{"formula": "ordered InSe₀.₅S₀.₅", "case": "free-standing 2D crystal", "xc": "WC", "remark": "doubtful", "electron affinity [eV]": 4.5}
{"formula": "Ge3Si3P4As2", "case": "sheet, +4% biaxial strain in its plane", "xc": "r2SCAN+D3(BJ)", "remark": "doubtful", "electron affinity [eV]": 4.1}
{"formula": "HfSeTe", "case": "sheet, +6% biaxial strain in its plane", "xc": "PW91", "remark": "doubtful", "electron affinity [eV]": 4.7}
{"formula": "Y₂Te₂Se", "case": "free-standing 2D crystal", "xc": "HSE06", "electron affinity [eV]": 4.9}